Simulation summary

| compound | space group | system | theory | result |
|---|---|---|---|---|
| Pb2SnNb3O9 | Cmmm | +1.12% shear strain between [100] and [001] | r2SCAN-L | density of states N(E) averaged over approximately EF ± 0.4 eV 0.380 states/eV per atom |
| NbMoCo10 | R-3 | - | GGA-PBEsol | density of states N(E) averaged over approximately EF ± 0.4 eV 1.284 states/eV per atom; degree of spin polarisation around EF -29.99 %; maximum spin magnetic moment on a single atom 1.071 μB |
| SbSeBr (antimony selenobromide) | P3m1 | P3m1-type order, 25% pairs of dissimilar atoms | rSCAN | density of states N(E) averaged over approximately EF ± 0.4 eV 0.368 states/eV per atom |
| Ta2Ir5RuGe4 | I4/mmm | (001) plane strained biaxially by +1.6% | HSE06 hybrid DFT | density of states N(E) averaged over approximately EF ± 0.4 eV 0.333 states/eV per atom; mean biaxial stress (tension positive) 7.037 GPa |
| MnRu4Pb3 | I4/mmm | - | GGA-PBEsol | density of states N(E) averaged over approximately EF ± 0.4 eV 0.638 states/eV per atom; maximum spin magnetic moment on a single atom 3.479 μB |
| NbRu5CoAl5 | I-4m2 | pressure: 6 GPa | r2SCAN+rVV10 | density of states N(E) averaged over approximately EF ± 0.4 eV 0.507 states/eV per atom |
| Bi10Te3 | R-3m | - | r2SCAN+D3(BJ) | density of states N(E) averaged over approximately EF ± 0.4 eV 0.150 states/eV per atom |
| Zr4PtIn2Ga | I4/mmm | - | GAM | density of states N(E) averaged over approximately EF ± 0.4 eV 0.756 states/eV per atom |